Relaxed structures from a DFT study of these cases:
- MoCl5 adsorbed on a full inhibitor layer of acetylacetone (enol) (bound by Hacac + OH* → C5H7O2* + H2O; 2.5 per nm²) on a disordered RuO2 layer on Ru(0001), with 3.8 OH per nm² (a model of ruthenium's native oxide)
- the reaction MoCl5 → MoCl4* + Cl* at a full inhibitor layer of acetylacetone (enol) (bound by Hacac + OH* → C5H7O2* + H2O; 2.5 per nm²) on a disordered RuO2 layer on Ru(0001), with 3.8 OH per nm² (a model of ruthenium's native oxide)
- the reaction [C5H7O2]* + MoCl5 → Cl* + [C5H7O2]MoCl4* at a full inhibitor layer of acetylacetone (enol) (bound by Hacac + OH* → C5H7O2* + H2O; 2.5 per nm²) on a disordered RuO2 layer on Ru(0001), with 3.8 OH per nm² (a model of ruthenium's native oxide)
- MoCl5 adsorbed on a full inhibitor layer of acetylacetone (enol) (bound by Hacac + OH* → C5H7O2* + H2O; 2.5 per nm²), less one molecule per cell, on a disordered RuO2 layer on Ru(0001), with 3.8 OH per nm² (a model of ruthenium's native oxide)
- the reaction MoCl5 → MoCl4* + Cl* at a full inhibitor layer of acetylacetone (enol) (bound by Hacac + OH* → C5H7O2* + H2O; 2.5 per nm²), less one molecule per cell, on a disordered RuO2 layer on Ru(0001), with 3.8 OH per nm² (a model of ruthenium's native oxide)

They can include metastable forms and reference structures, such as a clean host or a free molecule. Learned potentials proposed many of the starting structures, and made any amorphous part.

A slab (C20Cl5H30MoO39Ru91, net moment 0.4 μB), relaxed in r2SCAN+rVV10 with the first 25 atoms held:
186
Lattice="13.485 0 0 -6.7425 11.6784 0 0 0 27.5" pbc="T T F"
Ru 1.348 0.779 6
Ru 4.045 0.779 6
Ru 6.742 0.779 6
Ru 9.439 0.779 6
Ru 12.136 0.779 6
Ru 0 3.114 6
Ru 2.697 3.114 6
Ru 5.394 3.114 6
Ru 8.091 3.114 6
Ru 10.788 3.114 6
Ru -1.349 5.45 6
Ru 1.348 5.45 6
Ru 4.045 5.45 6
Ru 6.742 5.45 6
Ru 9.439 5.45 6
Ru -2.697 7.786 6
Ru 0 7.786 6
Ru 2.697 7.786 6
Ru 5.394 7.786 6
Ru 8.091 7.786 6
Ru -4.046 10.121 6
Ru -1.349 10.121 6
Ru 1.348 10.121 6
Ru 4.045 10.121 6
Ru 6.742 10.121 6
Ru -0.002 1.536 8.048
Ru 5.383 1.566 8.044
Ru 1.336 3.895 8.018
Ru 4.036 3.896 8.033
Ru 6.739 3.88 8.042
Ru 9.434 3.888 8.023
Ru -2.665 6.228 8.048
Ru -0.022 6.241 8.042
Ru -1.356 8.553 8.039
Ru 1.36 8.57 8.033
Ru 6.735 8.553 8.026
Ru -5.356 10.906 8.043
Ru -2.706 10.899 8.049
Ru 0.002 10.913 8.033
Ru 2.678 1.562 8.06
Ru 8.088 1.559 8.07
Ru 10.785 1.552 8.064
Ru -1.358 3.918 8.05
Ru 2.718 6.242 8.055
Ru 5.401 6.21 8.064
Ru 8.079 6.239 8.063
Ru -4.044 8.555 8.06
Ru 4.064 8.57 8.084
Ru 2.74 10.914 8.059
Ru 5.403 10.904 8.065
Ru -0.043 3.149 10.05
Ru 1.342 5.486 10.04
Ru 6.664 0.747 10.128
Ru 1.285 0.821 10.149
Ru 4.028 0.831 10.111
Ru 8.121 3.049 10.139
Ru 2.627 3.135 10.117
Ru 5.373 3.066 10.125
Ru 10.761 3.104 10.058
Ru 4.058 5.419 10.138
Ru 6.751 5.354 10.123
Ru 9.426 5.412 10.057
Ru -2.706 7.721 10.131
Ru -0.006 7.826 10.129
Ru 8.15 7.779 10.145
Ru -1.277 10.132 10.078
Ru 1.305 10.093 10.07
Ru 6.826 10.22 10.075
Ru 12.154 0.844 10.193
Ru 9.434 0.885 10.178
Ru 5.376 7.642 10.163
Ru 2.772 7.752 10.166
Ru -3.897 10.05 10.187
Ru 4.229 10.016 10.243
Ru -1.292 5.464 10.316
O 2.691 10.902 11.217
O -0.758 4.036 11.771
O 8.658 2.245 12.035
O 2.129 3.229 12.04
O 9.374 4.935 11.956
O -2.978 9.947 12.046
O 6.459 0.504 12.051
O 0.985 0.93 12.14
O 3.873 1.11 12.067
O 1.2 5.765 12.055
O 5.567 7.228 12.062
O 8.313 7.589 12.14
O 11.812 1.109 12.161
O 6.732 4.735 12.191
O 2.806 7.763 12.208
Ru 6.656 8.808 12.216
O 4.865 9.783 12.182
Ru 6.724 2.469 12.321
O 4.018 5.149 12.315
Ru 1.266 8.876 12.257
Ru 6.204 11.248 12.317
Ru 3.985 3.092 12.425
Ru -4.229 11.472 12.404
Ru -0.327 7.072 12.53
Ru -0.951 10.365 12.633
Ru -3.147 7.95 12.743
Ru -2.317 5.174 12.785
O -5.727 10.227 12.883
Ru 0.786 4.189 13.135
Ru 8.102 5.751 13.18
O -1.389 8.508 13.244
Ru 2.63 6.192 13.402
O 0.732 10.149 13.427
O 5.365 2.725 13.549
Ru 5.633 5.87 13.47
O 10.811 3.47 13.716
O -0.61 5.553 13.752
O -3.49 6.349 13.808
O 0.05 2.756 13.924
Ru 11.93 1.859 14.104
Ru 9.029 2.579 14.119
O 8.134 4.193 14.219
O 10.229 1.157 14.26
O 2.458 4.393 14.311
O 7.028 6.871 14.324
O -3.868 9.123 14.257
O 2.721 0.226 14.379
O 4.211 6.925 14.385
O 12.675 0.017 14.497
O 7.499 1.358 14.534
H 4.865 9.299 14.798
H 5.068 0.673 14.923
O 1.614 7.116 14.869
O 5.33 4.688 15.154
H 6.592 9.214 15.172
H 2.585 4.253 15.335
H 4.112 6.808 15.364
H -0.674 10.965 15.421
C -4.118 9.094 15.499
C 5.629 9.593 15.525
C 5.655 11.072 15.609
C -4.402 11.572 15.56
C 5.765 0.306 15.68
C 6.977 1.166 15.692
H 1.39 1.766 15.931
H 8.574 7.203 15.924
O 12.101 2.339 16.046
O 9.343 2.922 16.085
H 7.808 5.167 16.087
H -3.169 7.278 16.085
Cl -0.845 8.563 16.109
Cl 2.191 9.829 16.059
C -4.462 10.302 16.127
C -4.091 7.827 16.277
C 2.064 1.07 16.433
C 5.725 4.701 16.375
Mo 1.264 7.713 16.501
H 5.385 9.134 16.481
H 2.999 1.613 16.568
H 5.275 0.271 16.652
O 2.743 3.896 16.693
H 6.8 6.476 16.715
C 12.185 0.071 16.798
C 6.991 5.401 16.765
C 7.47 1.677 16.885
C 12.216 1.472 16.966
C 8.598 2.485 17.022
Cl 0.309 5.686 17.12
H -4.725 10.255 17.175
Cl 3.451 7.011 17.255
H -4.201 8.013 17.343
H 1.667 0.779 17.404
C 5.006 4.141 17.439
C 3.63 3.852 17.574
H 5.337 11.145 17.689
H 6.944 1.405 17.789
H 7.269 5.16 17.788
C -1.026 2.055 18.323
H 0.037 2.307 18.385
C 9.018 2.902 18.401
H -1.572 2.989 18.436
H 9.613 3.812 18.355
H 5.551 4.129 18.374
H 9.624 2.107 18.843
Cl 1.048 8.408 18.768
H 2.635 2.545 18.94
H 8.151 3.047 19.045
C 3.134 3.517 18.962
H 12.218 1.356 19.121
H 2.383 4.261 19.235
H 3.921 3.499 19.713

A slab (C20Cl5H30MoO39Ru91, net moment 0.3 μB), relaxed in r2SCAN+rVV10 with the first 25 atoms held:
186
Lattice="13.485 0 0 -6.7425 11.6784 0 0 0 27.5" pbc="T T F"
Ru 1.348 0.779 6
Ru 4.045 0.779 6
Ru 6.742 0.779 6
Ru 9.439 0.779 6
Ru 12.136 0.779 6
Ru 0 3.114 6
Ru 2.697 3.114 6
Ru 5.394 3.114 6
Ru 8.091 3.114 6
Ru 10.788 3.114 6
Ru -1.349 5.45 6
Ru 1.348 5.45 6
Ru 4.045 5.45 6
Ru 6.742 5.45 6
Ru 9.439 5.45 6
Ru -2.697 7.786 6
Ru 0 7.786 6
Ru 2.697 7.786 6
Ru 5.394 7.786 6
Ru 8.091 7.786 6
Ru -4.046 10.121 6
Ru -1.349 10.121 6
Ru 1.348 10.121 6
Ru 4.045 10.121 6
Ru 6.742 10.121 6
Ru 5.391 1.559 8.034
Ru 1.343 3.888 8.028
Ru 4.036 3.896 8.044
Ru 6.733 3.889 8.013
Ru 9.438 3.894 8.012
Ru -2.662 6.227 8.046
Ru -0.019 6.239 8.043
Ru -4.041 8.554 8.033
Ru 1.368 8.583 8.045
Ru 6.739 8.553 8.025
Ru -5.358 10.905 8.048
Ru -0.003 1.539 8.051
Ru 8.089 1.549 8.052
Ru 2.687 1.561 8.061
Ru 10.79 1.551 8.062
Ru -1.352 3.915 8.061
Ru 2.723 6.238 8.053
Ru 5.405 6.213 8.059
Ru 8.082 6.236 8.057
Ru -1.339 8.573 8.063
Ru 4.069 8.574 8.078
Ru -2.707 10.882 8.052
Ru -0.019 10.892 8.064
Ru 2.724 10.903 8.059
Ru 5.394 10.911 8.06
Ru 9.443 5.418 10.047
Ru 1.345 5.484 10.038
Ru 6.682 0.741 10.136
Ru 1.29 0.825 10.136
Ru 4.057 0.836 10.119
Ru 8.12 3.047 10.08
Ru 2.646 3.134 10.133
Ru 5.378 3.071 10.093
Ru 10.752 3.107 10.06
Ru -0.035 3.153 10.068
Ru 4.083 5.418 10.135
Ru 6.767 5.351 10.113
Ru -2.686 7.74 10.11
Ru 0.014 7.807 10.135
Ru 8.179 7.769 10.134
Ru 1.276 10.09 10.125
Ru 6.811 10.246 10.063
Ru 12.162 0.835 10.214
Ru 9.428 0.9 10.169
Ru 2.798 7.739 10.151
Ru 5.398 7.65 10.152
Ru -3.979 10.05 10.157
Ru 4.226 10.021 10.244
Ru -1.332 10.102 10.212
Ru -1.291 5.448 10.302
O 2.7 10.915 11.217
O 8.777 2.292 11.804
O -0.695 4.054 11.796
O 9.476 4.988 11.956
O 1.221 5.779 12.048
O 5.624 7.237 12.048
O -2.675 9.988 11.958
O 6.68 0.565 12.086
O 1.041 0.922 12.106
O 3.98 1.114 12.065
O 2.254 3.235 12.075
O 8.417 7.627 12.115
O 11.809 1.119 12.219
O 6.822 4.777 12.185
O 2.93 7.671 12.171
Ru 6.716 8.818 12.194
O 4.908 9.784 12.18
Ru 6.884 2.517 12.348
O 4.103 5.126 12.328
Ru 1.428 8.813 12.29
Ru 6.244 11.262 12.315
Ru -4.141 11.472 12.32
Ru 4.134 3.061 12.438
Ru -0.299 7.128 12.553
Ru -2.917 7.997 12.717
Ru -2.23 5.223 12.795
O -5.665 10.252 12.811
Ru -0.654 10.451 12.77
Ru 0.875 4.216 13.152
Ru 8.199 5.819 13.161
Ru 2.678 6.124 13.365
O -1.22 8.565 13.435
Ru 5.707 5.892 13.466
O 1.04 10.127 13.47
O 5.516 2.723 13.576
O 10.938 3.549 13.781
O -0.525 5.591 13.772
O -3.405 6.407 13.8
O 0.168 2.73 13.893
Ru 11.996 1.916 14.096
O -3.839 9.151 14.108
O 8.206 4.273 14.226
O 2.513 0.315 14.29
O 7.071 6.951 14.278
O 2.504 4.383 14.367
O 4.241 6.889 14.413
O 12.677 0.035 14.451
O 10.251 1.383 14.621
H 4.967 9.282 14.697
Cl -1.332 11.422 14.728
Ru 9.254 2.903 14.775
O 1.595 7.134 14.866
H 6.683 9.237 15.133
O 5.445 4.734 15.159
H 2.638 4.285 15.388
H 4.183 6.675 15.363
C -3.971 9.143 15.376
C 5.698 9.588 15.451
C -4.408 11.61 15.487
C 5.697 11.066 15.555
O 7.827 1.933 15.777
H 8.971 7.174 15.916
H -2.783 7.462 15.937
H 1.548 1.857 15.997
C -4.355 10.318 16.025
O -1.192 2.335 16.065
H 7.875 5.401 16.124
C -3.749 7.905 16.178
O 9.932 3.826 16.342
C 2.155 1.07 16.442
C 5.817 4.82 16.386
H 5.433 9.118 16.396
Cl 2.386 9.884 16.395
Mo 1.468 7.736 16.469
H 3.142 1.504 16.615
H 6.787 6.688 16.613
Cl -0.547 8.818 16.746
C 12.253 0.043 16.758
O 2.852 3.961 16.756
C 7.023 5.631 16.758
C 12.33 1.434 16.959
C 7.744 1.914 17.045
H 5.75 1.23 17.147
H -4.501 10.25 17.095
H -3.793 8.123 17.243
H 0.214 11.647 17.297
H 1.74 0.746 17.396
C 9.493 3.62 17.542
C 5.132 4.23 17.45
Cl 3.482 7.155 17.545
C 6.714 0.991 17.6
C 3.77 3.87 17.596
H 5.399 11.101 17.637
Cl 0.507 6.003 17.699
H 7.277 5.477 17.805
C 8.531 2.699 17.917
H -0.537 2.929 18.346
H -2.301 4.676 18.307
C -1.008 1.947 18.361
H 5.684 4.231 18.382
H 9.661 5.531 18.426
C 10.125 4.547 18.533
H 6.649 1.058 18.684
H 11.483 2.039 18.808
H 2.477 2.789 18.913
H -0.432 1.256 18.976
H 8.315 2.621 18.974
C 3.347 3.44 18.984
H 4.146 2.945 19.535
H 3.046 4.335 19.538
H 9.985 4.203 19.556

A slab (C20Cl5H30MoO39Ru91, net moment 1 μB), relaxed in r2SCAN+rVV10 with the first 25 atoms held:
186
Lattice="13.485 0 0 -6.7425 11.6784 0 0 0 27.5" pbc="T T F"
Ru 1.348 0.779 6
Ru 4.045 0.779 6
Ru 6.742 0.779 6
Ru 9.439 0.779 6
Ru 12.136 0.779 6
Ru 0 3.114 6
Ru 2.697 3.114 6
Ru 5.394 3.114 6
Ru 8.091 3.114 6
Ru 10.788 3.114 6
Ru -1.349 5.45 6
Ru 1.348 5.45 6
Ru 4.045 5.45 6
Ru 6.742 5.45 6
Ru 9.439 5.45 6
Ru -2.697 7.786 6
Ru 0 7.786 6
Ru 2.697 7.786 6
Ru 5.394 7.786 6
Ru 8.091 7.786 6
Ru -4.046 10.121 6
Ru -1.349 10.121 6
Ru 1.348 10.121 6
Ru 4.045 10.121 6
Ru 6.742 10.121 6
Ru 5.393 1.55 8.023
Ru 1.345 3.887 8.033
Ru 6.742 3.883 8.02
Ru 9.419 3.882 8.029
Ru -2.664 6.232 8.04
Ru -0.023 6.239 8.047
Ru 2.719 6.233 8.045
Ru 5.397 6.223 8.048
Ru 8.088 6.245 8.037
Ru -4.04 8.549 8.026
Ru 6.743 8.553 8.02
Ru -5.373 10.911 8.03
Ru 5.385 10.921 8.049
Ru -0.001 1.55 8.055
Ru 2.698 1.567 8.069
Ru 8.081 1.553 8.062
Ru 10.798 1.551 8.054
Ru -1.355 3.918 8.07
Ru 4.045 3.895 8.055
Ru -1.339 8.582 8.08
Ru 1.362 8.591 8.055
Ru 4.073 8.581 8.069
Ru -2.701 10.888 8.054
Ru -0.026 10.883 8.071
Ru 2.708 10.886 8.051
Ru 9.444 5.436 10.03
Ru 1.346 5.493 10.04
Ru 6.791 10.267 10.039
Ru 6.712 0.745 10.133
Ru 1.323 0.813 10.125
Ru 4.079 0.83 10.134
Ru 9.447 0.883 10.13
Ru 8.095 3.023 10.148
Ru 5.367 3.077 10.078
Ru 10.731 3.09 10.075
Ru -0.036 3.17 10.075
Ru 4.081 5.437 10.132
Ru 6.775 5.399 10.074
Ru 2.798 7.749 10.119
Ru -2.683 7.756 10.121
Ru 0.016 7.804 10.144
Ru 8.187 7.769 10.136
Ru -4.075 10.12 10.087
Ru 12.184 0.836 10.217
Ru 2.65 3.141 10.173
Ru 5.402 7.666 10.153
Ru 4.224 10.042 10.236
Ru 1.259 10.076 10.168
Ru -1.295 5.465 10.316
Ru -1.398 10.09 10.267
O 2.701 10.917 11.215
O 9.166 2.234 11.692
O -0.69 4.084 11.789
O 9.491 5.039 11.924
O 6.791 5.106 12.034
O 1.228 5.799 12.049
O 6.895 0.581 12.092
O 1.162 0.934 12.102
O 4.077 1.16 12.072
O 2.276 3.264 12.093
O 5.572 7.376 12.085
O 2.996 7.699 12.121
O 8.443 7.68 12.128
O -2.44 10.097 12.094
O 11.875 1.118 12.215
Ru 6.752 8.882 12.179
O 4.966 9.879 12.169
O 4.096 5.2 12.309
Ru 6.36 11.306 12.306
Ru -4.003 11.48 12.317
Ru 4.185 3.116 12.395
Ru 1.495 8.787 12.375
Ru -0.283 7.143 12.586
Ru -2.845 8.039 12.75
Ru 7.493 2.353 12.797
Ru -2.224 5.232 12.805
O -5.558 10.263 12.775
Ru -0.524 10.486 12.776
Ru 8.197 5.874 13.123
O 5.769 2.831 13.227
Ru 0.892 4.243 13.159
Ru 5.704 5.995 13.422
Ru 2.676 6.189 13.377
O -1.162 8.559 13.522
O 1.111 10.072 13.588
O 10.891 3.498 13.699
O -0.525 5.594 13.792
O -3.388 6.424 13.791
O 0.166 2.76 13.867
O 8.073 4.052 13.867
Ru 12.014 1.919 14.074
O -3.784 9.16 14.141
O 2.603 0.288 14.303
O 7.131 6.929 14.326
O 2.487 4.47 14.376
O 4.236 6.938 14.435
O 12.762 0.067 14.452
O 10.29 1.355 14.598
Ru 9.214 2.809 14.709
Cl -1.191 11.54 14.706
H 5.062 9.305 14.757
O 1.611 7.145 14.939
O 5.387 4.711 15.052
H 6.799 9.286 15.111
H 2.629 4.345 15.43
H 4.18 6.713 15.383
C -3.886 9.145 15.413
C 5.825 9.627 15.474
C -4.296 11.609 15.509
C 5.801 11.107 15.565
O 7.889 1.884 15.86
H -2.743 7.415 15.931
H 1.641 1.851 16.004
O -1.218 2.38 16.046
H 7.818 5.309 16.009
H 8.999 7.196 15.968
C -4.235 10.326 16.069
O 9.808 3.993 16.197
C -3.682 7.896 16.204
C 5.757 4.738 16.278
C 2.283 1.088 16.443
H 5.611 9.158 16.433
Mo 1.518 7.782 16.53
Cl 2.482 9.903 16.469
H 3.27 1.542 16.562
H 6.757 6.566 16.611
O 2.728 4.045 16.728
C 6.985 5.499 16.679
Cl -0.485 8.903 16.748
C 12.345 0.094 16.761
C 12.358 1.491 16.948
C 7.892 1.923 17.135
H -4.362 10.269 17.141
C 5.056 4.136 17.335
H -3.68 8.117 17.269
H 1.912 0.782 17.421
C 9.538 3.77 17.436
H 0.349 11.658 17.398
H 5.913 1.276 17.473
C 3.682 3.88 17.528
Cl 3.554 7.151 17.555
H 5.52 11.159 17.648
H 7.258 5.272 17.706
C 6.923 0.989 17.779
C 8.697 2.772 17.917
Cl 0.544 6.148 17.874
H -2.25 4.895 18.066
C -0.995 2.027 18.342
H -0.486 2.99 18.315
H 5.631 4.076 18.251
H 9.698 5.713 18.253
C 10.195 4.744 18.361
H 11.488 2.179 18.755
H 6.998 1.007 18.864
H 2.434 2.782 18.869
C 3.267 3.483 18.924
H -0.466 1.331 18.991
H 8.585 2.699 18.99
H 2.899 4.382 19.427
H 10.131 4.431 19.402
H 4.082 3.058 19.508

A slab (C20H30O39Ru91, net moment 1.5 μB), relaxed in r2SCAN+rVV10 with the first 25 atoms held:
180
Lattice="13.485 0 0 -6.7425 11.6784 0 0 0 27.5" pbc="T T F"
Ru 1.348 0.779 6
Ru 4.045 0.779 6
Ru 6.742 0.779 6
Ru 9.439 0.779 6
Ru 12.136 0.779 6
Ru 0 3.114 6
Ru 2.697 3.114 6
Ru 5.394 3.114 6
Ru 8.091 3.114 6
Ru 10.788 3.114 6
Ru -1.349 5.45 6
Ru 1.348 5.45 6
Ru 4.045 5.45 6
Ru 6.742 5.45 6
Ru 9.439 5.45 6
Ru -2.697 7.786 6
Ru 0 7.786 6
Ru 2.697 7.786 6
Ru 5.394 7.786 6
Ru 8.091 7.786 6
Ru -4.046 10.121 6
Ru -1.349 10.121 6
Ru 1.348 10.121 6
Ru 4.045 10.121 6
Ru 6.742 10.121 6
Ru 5.397 1.551 8.021
Ru 1.348 3.885 8.031
Ru 6.746 3.886 8.022
Ru 9.425 3.884 8.027
Ru -2.669 6.232 8.037
Ru -0.031 6.239 8.038
Ru 2.727 6.234 8.038
Ru 8.087 6.247 8.039
Ru -4.038 8.55 8.024
Ru 1.352 8.571 8.033
Ru 6.747 8.557 8.019
Ru -5.374 10.917 8.026
Ru 5.382 10.927 8.049
Ru 8.088 1.545 8.076
Ru 10.791 1.54 8.069
Ru 0.002 1.552 8.065
Ru 2.696 1.571 8.078
Ru -1.357 3.91 8.07
Ru 4.045 3.901 8.057
Ru 5.402 6.224 8.053
Ru -1.347 8.578 8.064
Ru 4.077 8.591 8.063
Ru -2.707 10.899 8.058
Ru -0.022 10.89 8.071
Ru 2.7 10.876 8.084
Ru 9.445 5.443 10.033
Ru 1.35 5.51 10.012
Ru 6.788 10.285 10.035
Ru 6.718 0.758 10.143
Ru 4.088 0.851 10.135
Ru 8.111 3.041 10.135
Ru 5.38 3.09 10.073
Ru 10.718 3.08 10.077
Ru -0.028 3.183 10.081
Ru 6.781 5.406 10.085
Ru 4.102 5.451 10.14
Ru 5.414 7.69 10.144
Ru -2.676 7.768 10.131
Ru 0.005 7.8 10.11
Ru 2.776 7.792 10.084
Ru 8.195 7.784 10.132
Ru -4.075 10.125 10.082
Ru 1.33 0.827 10.155
Ru 9.442 0.853 10.176
Ru 12.184 0.85 10.228
Ru 2.661 3.16 10.187
Ru 1.226 10.025 10.158
Ru -1.396 10.109 10.2
Ru -1.292 5.475 10.303
Ru 4.228 10.054 10.253
O 2.615 10.745 11.356
O 9.182 2.266 11.691
O -0.661 4.165 11.782
O 9.512 5.102 11.934
O 1.25 5.917 11.975
O 6.89 0.639 12.106
O 1.224 0.988 12.134
O 4.133 1.196 12.06
O 2.322 3.342 12.11
O 6.812 5.161 12.055
O 5.598 7.431 12.075
O 8.488 7.736 12.127
O 3.017 7.892 12.061
O -2.355 10.135 12.076
O 11.924 1.154 12.229
Ru 6.794 8.926 12.187
O 5.015 9.938 12.186
O 4.183 5.216 12.324
Ru 6.426 11.352 12.306
Ru -3.948 11.507 12.283
Ru 4.238 3.154 12.389
Ru -0.184 7.338 12.597
Ru -2.864 8.126 12.747
Ru 1.783 9.279 12.657
Ru -0.495 10.474 12.729
Ru 7.507 2.413 12.805
Ru -2.187 5.322 12.8
O -5.486 10.305 12.765
Ru 0.91 4.381 13.132
Ru 8.218 5.937 13.138
Ru 2.727 6.349 13.214
O 5.774 2.854 13.324
Ru 5.725 6.077 13.427
O -1.168 8.648 13.557
O 10.906 3.601 13.698
O 0.192 2.888 13.84
O -0.508 5.713 13.753
O -3.358 6.514 13.794
O 1.361 7.704 13.789
O 0.993 10.472 13.84
O 8.08 4.115 13.877
Ru 12.071 2.01 14.061
O 2.872 0.381 14.296
O 7.163 7.032 14.315
O -3.672 9.275 14.268
O 2.446 4.726 14.38
O 4.231 7.063 14.424
O 12.863 0.174 14.463
O 10.365 1.449 14.609
Ru 9.251 2.886 14.702
O 5.387 4.876 15.147
H 7.589 9.708 15.085
H 5.868 9.36 15.199
H 4.105 6.635 15.285
H 2.507 4.737 15.399
C 3.242 0.178 15.49
C -3.233 9.376 15.464
C 6.377 11.37 15.632
H -1.941 7.701 15.742
C 6.689 9.915 15.668
O 7.897 1.945 15.839
H 4.147 2.063 15.879
O -1.175 2.59 16.016
H 7.857 5.365 16.02
C -3.194 10.625 16.092
H 2.427 2.015 16.195
O 9.833 4.066 16.212
H -3.614 7.402 16.154
C -2.819 8.148 16.216
C 3.35 1.439 16.298
C 5.762 4.983 16.363
H 6.931 6.732 16.579
C 7.061 5.653 16.701
H 6.829 9.558 16.686
C 13.108 0.46 16.788
C -0.709 1.823 16.91
O 2.684 4.614 16.851
C 7.874 2.012 17.111
H -2.889 10.652 17.129
H 6.729 0.219 17.186
H -2.59 8.378 17.255
H 3.553 1.248 17.351
C 9.535 3.842 17.439
C 5.009 4.53 17.465
C 3.619 4.357 17.648
H 5.892 1.671 17.741
H 7.339 5.447 17.732
H 6.659 11.633 17.697
C 6.847 1.138 17.76
C 8.674 2.853 17.906
H -0.052 3.447 18.11
H -2.27 4.961 18.106
C -0.533 2.478 18.251
H 9.674 5.781 18.28
H 5.583 4.455 18.381
C 10.172 4.813 18.387
H -1.517 2.649 18.694
H 7.099 0.915 18.795
H 0.055 1.866 18.931
H 2.481 3.061 18.899
H 8.535 2.787 18.976
C 3.177 3.893 19.023
H 10.096 4.49 19.423
H 2.625 4.7 19.511
H 4.002 3.585 19.664

A slab (C20Cl5H30MoO39Ru91, net moment 1.6 μB), relaxed in r2SCAN+rVV10 with the first 25 atoms held:
186
Lattice="13.485 0 0 -6.7425 11.6784 0 0 0 27.5" pbc="T T F"
Ru 1.348 0.779 6
Ru 4.045 0.779 6
Ru 6.742 0.779 6
Ru 9.439 0.779 6
Ru 12.136 0.779 6
Ru 0 3.114 6
Ru 2.697 3.114 6
Ru 5.394 3.114 6
Ru 8.091 3.114 6
Ru 10.788 3.114 6
Ru -1.349 5.45 6
Ru 1.348 5.45 6
Ru 4.045 5.45 6
Ru 6.742 5.45 6
Ru 9.439 5.45 6
Ru -2.697 7.786 6
Ru 0 7.786 6
Ru 2.697 7.786 6
Ru 5.394 7.786 6
Ru 8.091 7.786 6
Ru -4.046 10.121 6
Ru -1.349 10.121 6
Ru 1.348 10.121 6
Ru 4.045 10.121 6
Ru 6.742 10.121 6
Ru 5.392 1.558 8.029
Ru 1.346 3.888 8.029
Ru 6.738 3.89 8.021
Ru 9.434 3.887 8.011
Ru -2.669 6.231 8.037
Ru -0.023 6.24 8.032
Ru 2.733 6.231 8.04
Ru -4.037 8.545 8.015
Ru 1.355 8.57 8.029
Ru 6.745 8.561 8.02
Ru -5.371 10.914 8.036
Ru 0 1.545 8.059
Ru 8.098 1.546 8.065
Ru 10.784 1.544 8.072
Ru 2.691 1.566 8.075
Ru -1.354 3.903 8.07
Ru 4.044 3.899 8.051
Ru 5.412 6.208 8.068
Ru 8.079 6.239 8.052
Ru -1.343 8.577 8.064
Ru 4.08 8.589 8.063
Ru -2.702 10.896 8.058
Ru -0.016 10.888 8.065
Ru 2.707 10.882 8.089
Ru 5.381 10.927 8.066
Ru 9.448 5.439 10.036
Ru 1.354 5.504 10.008
Ru 6.708 0.749 10.119
Ru 4.077 0.857 10.133
Ru 8.124 3.046 10.11
Ru 5.4 3.084 10.111
Ru 10.732 3.098 10.07
Ru -0.022 3.172 10.079
Ru 2.642 3.162 10.147
Ru 6.794 5.363 10.139
Ru 5.431 7.679 10.137
Ru -2.668 7.779 10.121
Ru 0.012 7.797 10.112
Ru 2.79 7.774 10.089
Ru 8.2 7.79 10.112
Ru -4.06 10.114 10.087
Ru 6.789 10.283 10.06
Ru 1.32 0.822 10.162
Ru 12.174 0.822 10.217
Ru 9.431 0.866 10.204
Ru -1.29 5.441 10.244
Ru 4.116 5.438 10.155
Ru 1.234 10.027 10.155
Ru -1.371 10.109 10.205
Ru 4.238 10.036 10.256
O 2.638 10.757 11.338
O 8.938 2.309 11.737
O -0.612 4.141 11.798
O 9.554 5.129 11.939
O 1.279 5.898 11.973
O 5.716 7.301 12.032
O 6.803 0.645 12.063
O 1.166 0.972 12.137
O 4.109 1.21 12.056
O 2.342 3.332 12.128
O 3.075 7.818 12.055
O 8.525 7.754 12.078
O -2.31 10.198 12.074
Ru 6.803 8.887 12.2
O 4.994 9.871 12.199
O 11.863 1.138 12.32
O 6.975 4.88 12.295
Ru -3.981 11.516 12.264
Ru 4.228 3.16 12.388
O 4.259 5.187 12.397
Ru 6.386 11.32 12.358
Ru 7.059 2.577 12.466
Ru -0.121 7.347 12.589
Ru 1.858 9.229 12.625
Ru -2.118 5.391 12.731
Ru -2.793 8.203 12.706
Ru -0.426 10.464 12.727
O -5.511 10.307 12.77
Ru 0.911 4.397 13.158
Ru 8.333 6.001 13.18
Ru 2.764 6.295 13.219
O 10.892 3.618 13.54
Ru 5.852 6.042 13.518
O -1.102 8.68 13.534
O 5.567 2.937 13.575
O -0.469 5.737 13.732
O -3.264 6.614 13.735
O 1.418 7.686 13.78
O 1.112 10.457 13.788
H 5.734 0.664 13.982
Ru 12.017 2.06 13.988
O 0.133 2.895 14.009
O 2.861 0.404 14.246
O 7.176 7.221 14.213
O -3.651 9.329 14.174
O 4.276 6.962 14.367
H 5.329 9.271 14.417
O 7.904 2.101 14.507
O 2.421 4.706 14.483
O 8.495 4.654 14.466
O 12.854 0.205 14.6
C 5.976 0.676 15.04
H 7.012 9.492 14.956
O 10.624 1.863 15.162
Ru 9.637 3.477 15.179
C 5.966 9.618 15.239
H 4.041 6.582 15.288
C 7.194 1.489 15.389
H 2.255 5.035 15.388
O 5.875 5.186 15.4
C -3.491 9.393 15.439
H -0.637 11.344 15.437
C 2.687 0.131 15.477
H 5.117 1.117 15.544
C 5.709 11.058 15.523
H -1.904 8.048 15.839
H 2.876 2.201 15.965
H -3.48 7.338 16.018
H 1.266 1.539 16.142
H 8.349 5.855 16.118
H 5.762 8.985 16.1
C -3.865 10.569 16.1
Cl -2.31 4.805 16.157
C -2.916 8.25 16.203
C 2.326 1.322 16.309
C 6.219 5.695 16.54
O 3.271 6.079 16.522
C 5.054 11.343 16.712
C 7.38 1.549 16.776
C 7.608 6.211 16.816
H 7.584 7.303 16.768
O 8.89 3.36 17.022
H 4.6 10.461 17.147
H -3.896 10.554 17.181
Cl 0.801 4.134 17.35
H -2.883 8.459 17.27
H 6.716 0.916 17.35
H 2.484 1.157 17.373
O 12.402 1.838 17.436
C 8.055 2.52 17.497
C 11.693 0.788 17.551
C 5.342 5.81 17.618
C 3.933 5.941 17.582
H 7.909 5.935 17.828
H 3.289 11.529 18.547
H 5.805 5.989 18.581
C 10.748 0.653 18.709
H 2.249 6.503 18.778
H 10.228 1.595 18.857
C 7.735 2.715 18.947
C 3.206 5.998 18.891
Mo -0.233 3.024 19.003
H 6.96 3.486 19.018
H 2.998 4.982 19.236
H 7.347 1.805 19.403
H 8.609 3.074 19.486
H 11.307 0.446 19.626
Cl 0.601 1.04 19.738
Cl 11.262 3.844 19.67
H 3.807 6.482 19.662
Cl 0.862 4.161 20.701
